First-principles data

crystal, symmetry, case, theory, remark, result
wurtzite GaN, P63mc, "F on N's site next to F on N's site, in its lowest form at each charge", DD-r2SCAN, not checked against measurements, "(0/2+) charge transition level above the VBM 2.80 eV; ∂(ε(+2/0) − E_VBM)/∂P -6 meV/GPa; pressure coefficient of the (+2/0) transition level relative to the conduction band, as depth below the CBM 44 meV/GPa"
a-InGaZnO4 with an OH site density of 6.9 sites/nm², -, "tricarbonyl(trimethylenemethane)ruthenium adsorbed on a full inhibitor layer of (dimethylamino)trimethylsilane (bound by SiMe3(NMe2) + H* → SiC3H9* + C2H7N; 3.4 per nm²), less one molecule per cell,, surface cell area 1.16 nm², p = 10 Pa", transition-state theory on HSE06-D3(BJ)//r2SCAN+rVV10, not checked against measurements; one patch of a glass that a learned potential made; the slab has a lower form; with estimated vibrations, "log10(equilibrium coverage) of the molecularly adsorbed species at 250 °C, as a fraction of sites and with reactions neglected -8.6"
pristine p(2×2)-reconstructed Si(100) with buckled dimers, -, "F atom (in F3S; bonded to S; F-S 1.61 Å) of reacted SF6 (split into F3S (on Si) and 3 × F (on Si)), adsorption density 0.85 nm⁻²", r2SCAN ΔSCF on r2SCAN+rVV10 geometries, "its lab check passed, but had no case like this; other products may be lower; less sure, as electrons probably drifted into a level that the hole pulls down", BE(F 1s) relative to E_vac of the surface prior to adsorption (single-line experimental calibration) 691.27 eV
(110)-cut slab of alpha-PbO2-type SnO2 (Pbcn) with 6 cationic layers and vacuum on both sides, -, "4.7 x 5.7 x 5.2 Å reference cell for hkl, uncovered surfaces", one-shot HSE06 on r2SCAN+rVV10 orbitals and geometries, not checked against measurements; the k-mesh can miss a band edge, IP (average of both sides) 8.31 eV
"initially bare anatase TiO2(101), after adsorbing 2.6 HBr per nm²", -, 1.16 nm² cell, rev-vdW-DF2//r2SCAN+rVV10, -, "shift of the vacuum level from the unmodified surface, relative to the potential deep in the slab 0.53 eV"
amorphous ternary oxide containing indium and gallium in a mole ratio of 2 to 1, -, "O atom (bonded to 3 In and 1 Ga at 1.88 to 2.26 Å), quenched sample no. 2, free of defects", HSE06 on r2SCAN geometries, such values missed their lab check; a learned potential made the glass, ¹⁷O QCC (C_Q) -2.00 MHz
the gas-phase reaction Ti(CH2tBu)Cl3 → TiCl3 + CH2tBu, -, -, a collision-limit estimate on r2SCAN-D4//PBE0-D3(BJ), not checked against measurements, log10 of the upper-bound first-order rate constant (s⁻¹) in the high-pressure limit at 200 °C -3.8; log10 of the upper-bound first-order rate constant (s⁻¹) in the high-pressure limit at 300 °C 0.3; log10 of the upper-bound first-order rate constant (s⁻¹) in the high-pressure limit at 400 °C 3.2
one cesium atom on free-standing graphene with a six-atom hole (one ring) whose 6 rim atoms are replaced by nitrogen, -, -, r2SCAN+rVV10, this method missed its lab check, "E_sheet + E_free atom − E_sheet+atom at the most stable site 4.52 eV; relative energy of the permeation transition state (reference: isolated atom) -3.95 eV; formation energy at the most stable site, referenced to bulk Cs -3.74 eV; E_f of the penetration transition state (μ_Cs = bulk Cs) -3.17 eV; energy change from an adatom on the pristine sheet to the most stable site -2.77 eV; energy at the top of the pass-through path measured from the adatom state on the pristine monolayer -2.20 eV"
gas-phase dissociative ionization e⁻ + V(vinyl)Cl3 → VCl3 + C2H3⁺ + 2 e⁻, -, -, B2GP-PLYP-D3(BJ)//ωB97X-D3(BJ), not checked against measurements, reaction threshold energy from thermochemistry at 0 K 10.93 eV
"Ge(111), with one H on each top Ge atom", -, "etch step (*Ge)GeI3 → *GeI + GeI2(g) (GeI2 leaving), 1.25 nm² cell", r2SCAN+rVV10, this method missed its lab check on barriers, ΔE‡ 0.93 eV; reverse barrier from the adsorbed products 0.58 eV; overall activation barrier including desorption (largest uphill energy difference from any state to a later one) 0.96 eV
N1 Ti1, Fm-3m, "freestanding (100) thin film (t = 0.85 nm), 4-monolayer film, J ∥ [011], 300 K", RPBE on rescaled r2SCAN geometries, not checked against measurements, G_ball/W (ΔE_F = -0.2 eV) 11.4 G₀/nm; G_ball/W (ΔE_F = -0.1 eV) 12.0 G₀/nm; G_ball/W (ΔE_F = +0.1 eV) 15.1 G₀/nm; G_ball/W (ΔE_F = +0.2 eV) 16.0 G₀/nm
"F/NH-terminated β-Si3N4(0001) (6.0 F/nm², 6.0 NH/nm²)", -, "etch step (*N)SiF3 + *Si-F → *N-*Si + SiF4(g), where the two that stay were already bonded before the step (SiF4 leaving, with a neighbour's F; once the site has reacted with 2 HF), 1.50 nm^2 surface supercell", r2SCAN+rVV10, not checked against measurements; the product is barely a minimum, surface reaction energy before product desorption 2.73 eV
"SiO2 (amorphous, 4.1 surface OH per nm²)", -, "C atom (in a molecule with no bond to the surface; bonded to 2 H, O and C) of intact adsorbed BuOH, adsorption density 0.69 nm⁻²", r2SCAN+rVV10, "one small patch, and a learned potential made the glass; the surface is metastable, as it has a lower form", r(C-H) 1.10 angstrom; r(C-O) 1.44 angstrom; bond length d(C-C) 1.51 angstrom; height z (z = 0 at the top heavy atom of the adsorbate-free surface) 0.4 angstrom
C2H4* on Si-terminated PtSi(011) (setting with b < a < c), -, -, optB88-vdW//rev-vdW-DF2, the same calculation in rev-vdW-DF2 missed its lab check on binding energies, adsorption free energy in the harmonic approximation at 200 °C and 10 Pa -0.48 eV; adsorption free energy in the harmonic approximation at 300 °C and 10 Pa -0.22 eV; adsorption free energy in the harmonic approximation at 400 °C and 10 Pa 0.04 eV
[HfCl2(OH)2(H2O)2] (solvent: water), -, "distorted octahedral structure, 2S + 1 = 1", B3LYP-D4/C-PCM with no outer waters, -, highest vibrational wavenumber in the harmonic approximation 3850 cm-1
Ag_6 on 2D hexagonal BN (monolayer), -, no chemical reaction with the support, GGA-PBEsol, the same calculation in r2SCAN+rVV10 missed its lab check, energy of the heaped or upright form less the flat-lying form 0.11 eV
the reaction SiI3N(C(CH3)(NCH3))(CH3)* → Me-amd* + SiI3* on Si-terminated CoSi2(111), -, "Me-amd: N,N'-dimethylacetamidinate", r2SCAN+rVV10//rev-vdW-DF2, "the same calculation in rev-vdW-DF2 missed its lab check; only an estimate, as no saddle converged", E_TS − E(gas-phase reactant) -0.27 eV
elementary step acac* + O* → CH3C(O)CHC(CH2)O* + OH* on the (111) surface of molybdenum, -, acac: acetylacetonate, harmonic transition-state theory on optB88-vdW//rev-vdW-DF2, the same calculation in rev-vdW-DF2 missed its lab check on barriers, "log10(k_f/s⁻¹) at 200 °C, per site at unit coverages 4.9; log10(k_f/s⁻¹) at 300 °C, per site at unit coverages 6.2; log10(k_f/s⁻¹) at 400 °C, per site at unit coverages 7.1; log10 of the site-normalized backward rate constant in s⁻¹ at unit coverages, 300 °C 7.8"
"clean Si(001)-2×1, calculated in a cell of four dimers", -, "neutral C atom on Si's site, slab area 1.18 nm² per cell", HSE06-D3(BJ)//r2SCAN+rVV10, "its k-points omit Γ, so the gap may be too wide", "theoretical gap of the thin slab with its surface states (with C in the fourth atomic layer (under a dimer row)) 0.71 eV; highest occupied level of the slab (with C in the fourth atomic layer (under a dimer row), relative to vacuum) -5.40 eV; lowest unoccupied level of the slab (with C in the fourth atomic layer (under a dimer row), relative to vacuum) -4.69 eV; theoretical gap of the thin slab with its surface states (with C in the sixth atomic layer) 0.82 eV; highest occupied level of the slab (with C in the sixth atomic layer, relative to vacuum) -5.49 eV; lowest unoccupied level of the slab (with C in the sixth atomic layer, relative to vacuum) -4.67 eV"
SbCl2⁺ + NCO⁻ channel in the electron-impact ion-pair dissociation of gas-phase SbCl2(NCO), -, -, r2SCAN-D4//ωB97X-D3(BJ), not checked against measurements, reaction threshold energy from thermochemistry at 0 K 8.24 eV
ML GeS (structure type: SnS), -, "ε_biaxial = +1%, nonpolar geometry using the polar state's lattice vectors", GGA-PBEsol, not checked against measurements, E − E_polar 122.34 meV per 4-atom cell
the Ru vacancy on hcp Ru(11-21), -, "in a larger cell of 140 sites, ideal cut", RPBE, not checked against measurements; this ideal face wouldn't be stable in equilibrium, E_f (relative to bulk) 0.12 eV
amorphous In2O3, -, "In atom (bonded to 4 O; to 5 O without the defect; 2.19 Å from the defect) at an O vacancy (charge +2; the missing O was bonded to 4 In; nearest metals In at 2.2 Å, In at 2.3 Å, In at 2.3 Å, In at 2.7 Å and In at 3.6 Å)", r²SCAN, "not checked against measurements; a learned potential made the glass; includes a lasting rearrangement of the glass; without the cell's charged background, about 0.2 eV higher per unit of positive charge; with the core hole its sign may differ", initial-state In 1s binding energy relative to the average for indium in the defect-free film 0.37 eV; defect-induced initial-state shift in the In 1s binding energy of the same atom 0.07 eV
reaction AlH(Me-amd)* → Al(Me-amd)* + H* on Al/Ir-terminated IrAl(110), -, "Me-amd: N,N'-dimethylacetamidinate", harmonic transition-state theory on r2SCAN+rVV10//rev-vdW-DF2, the same calculation in rev-vdW-DF2 missed its lab check on barriers; a bond is so stretched that an adsorbate may be little more than its pieces, log10(k_f/s⁻¹) at 200 °C 11.5; log10(k_f/s⁻¹) at 300 °C 11.8; log10(k_f/s⁻¹) at 400 °C 12.1
the gas-phase dissociative ionization e⁻ + HfF(NMe2) → Hf(NMe2)⁺ + F + 2 e⁻, -, -, PBE0-D3(BJ)//ωB97X-D3(BJ), not checked against measurements, reaction threshold energy from thermochemistry at 0 K 12.59 eV
α-Al2O3, -, "Al_i center, charge -2, spin 1/2, about C3 symmetry, nucleus: Al with 3 O at 1.89 Å, part of the defect and with the most spin", DD-PBE0 on HSE06 geometries, the state is in doubt; the isotropic part lacks core polarization, ²⁷Al isotropic hyperfine coupling constant 452 MHz; axial part b of the aluminum-27 hyperfine interaction (A∥ = A_iso + 2b) 48.7 MHz
Co, Fm-3m, "freestanding (111) thin film (t = 1.2 nm), 6-monolayer film, J ∥ [1-21], 300 K", r2SCAN on rescaled PBEsol geometries, not checked against measurements, "ballistic conductance divided by width (G_b/W) 17.7 G₀/nm; ballistic conductance per unit cross-sectional area 1.13 ×10¹⁵ S/m²; ballistic conductance per unit area relative to bulk 0.891; conductivity ratio σ/σ_bulk assuming equal, constant relaxation times 0.882; majority-spin fraction of the ballistic conductance 48 %"
wurtzite Al0.75Sc0.25N with Hf on 4.17% of the cation sites and C on 4.17% of the anion sites, -, "stress-free, one quasi-random Al34Sc12Hf2C2N46 cell", HSE, -, longitudinal wave velocity along the c axis at constant electric displacement 8.59 km/s
surface decomposition of CH3C(CH2)CH2* to CH3C(CH)CH2* + H* on the Si termination of Mo3Si(110), -, -, optB88-vdW//rev-vdW-DF2, the same calculation in rev-vdW-DF2 missed its lab check, "E_TS − E_IS, with the adsorbed reactant as initial state 1.06 eV"
uncovered (-111) face of HfO2 in the monoclinic phase, -, "one impact of a neutral 25 eV H atom, incident along the normal, on a line that passes 0.80 Å from O 1.2 Å below the top and 1.59 Å from Hf 1.2 Å below the top, slab at 0 K", r2SCAN molecular dynamics, "not checked against measurements; the error in the total energy is over a tenth of the energy lost; the slab is thin for this impact; one trajectory, not a mean", kinetic energy of the transmitted H 23.54 eV; share of its energy that the transmitted H keeps 94.2 %
"ZrO2(-111) (monoclinic, clean surface)", -, "C atom (bonded to 3 H and N; C-N 1.46 Å) of intact adsorbed Hf(NMe2)4, adsorption density 0.75 nm⁻²", r2SCAN+rVV10, -, smallest bond length d(C–H) 1.10 angstrom; longest C–H bond length 1.11 angstrom; height z (z = 0 at the top heavy atom of the adsorbate-free surface) 1.3 angstrom
ZrO2 in the monoclinic P21/c phase with cation-site fractions of 3.12% Al and 3.12% Ga and a compensating O-site vacancy fraction of 1.56%, -, "zero pressure, one Zr30AlGaO63 SQS", r2SCAN+rVV10, -, mean static dielectric constant at fixed strain 19.3; smallest eigenvalue of the static ε_r tensor at zero strain change 16.2; intermediate principal static dielectric constant (strain-clamped) 20.0; largest principal static ε_r at constant strain 21.7